{"compound": "Ge(111) whose top Ge atoms each carry one H, after 1.6 O per nm² have adsorbed", "system": "reaction 1/2 O2(g) → O(surface), cell area 1.25 nm²", "method": "r²SCAN+rVV10", "remark": "this method missed its lab check on metals", "mean reaction energy (from zero up to this coverage) [eV]": -2.56, "mean reaction energy (from 0.8 per nm² up to this coverage) [eV]": -2.59}
{"compound": "Si(111):OH (1 ML OH on the top Si atoms) after substitution of 7.8 OH nm⁻² by Cl", "system": "reaction OH(surface) + 1/2 Cl2(g) → Cl(surface) + 1/2 O2(g) + 1/2 H2(g), cell area 1.15 nm²", "method": "rev-vdW-DF2//r²SCAN+rVV10", "remark": "r2SCAN+rVV10 missed its lab check on metals", "mean reaction energy (from zero up to this coverage) [eV]": 1.41}